Computed values

compound, space group, method, result
intermetallic Sc2Pd3Au2, #12, DFT (r2SCAN), field gradient Vzz (Au) -9.52 ×10²¹ V/m²; field gradient's asymmetry (Au) 0.87
Mg3Pt2Zn, Cmmm, DFT (r2SCAN), field gradient Vzz (Pt) -1.66 ×10²¹ V/m²; field gradient's asymmetry (Pt) 0.37
intermetallic Ca4AuZn3, #25, DFT (r2SCAN), field gradient Vzz (Au) 15.9 ×10²¹ V/m²; field gradient's asymmetry (Au) 0.89; quadrupole coupling size (Au) 211 MHz; highest NQR line (Au) 118 MHz
intermetallic Ca4MgAu, #15, DFT (r2SCAN), field gradient Vzz (Au) 5.12 ×10²¹ V/m²; field gradient's asymmetry (Au) 0.41
intermetallic La2IrAuZn4, #38, DFT (r2SCAN), field gradient Vzz (Ir) 37.9 ×10²¹ V/m²; field gradient's asymmetry (Ir) 0.28; quadrupole coupling size (Ir) 748 MHz; highest NQR line (Ir) 379 MHz; field gradient Vzz (Au) 29.0 ×10²¹ V/m²; field gradient's asymmetry (Au) 0.04
lanthanum gold nitride (La3AuN), #127, r²SCAN+rVV10, field gradient Vzz (Au) -12.6 ×10²¹ V/m²; field gradient's asymmetry (Au) 0.59; quadrupole coupling size (Au) 167 MHz; highest NQR line (Au) 88.0 MHz
intermetallic MgHf2Pt9, #123, DFT (r2SCAN), field gradient Vzz (Hf) -0.95 ×10²¹ V/m²
intermetallic Ba2Ni2Ir, #166, r²SCAN+rVV10, field gradient Vzz (Ir) 15.4 ×10²¹ V/m²; field gradient's asymmetry (Ir) 0.00; quadrupole coupling size (Ir) 303 MHz; highest NQR line (Ir) 152 MHz